Calculated properties

Calculations on the orthorhombic NbPtGe (001) surface (Pnma) (3.7 Å film) with TM (remark: doubtful: it includes the strain energy of another functional's geometry) yield a surface energy σ of 2.06 J/m².